formula  symmetry  method  remark  ΔH_mix relative to VAu2 (Cmcm) and VCu2 (Cmcm) [meV atom⁻¹]
AuCuV  Ama2, orthorhombic  OFR2  doubtful: it includes the strain energy of another functional's geometry  3.616